Computed values

crystal	symmetry	case	functional	remark	energy barrier to diffusion parallel to the (001) plane uncorrected for zero-point vibrations [eV]	Em in the (001) plane (incl. r2SCAN ZPE) [eV]
hexagonal ZrB2	P6/mmm, #191	fluorine hopping between interstitial positions	PBEsol on rescaled r²SCAN geometries	not checked against measurements	1.24	1.21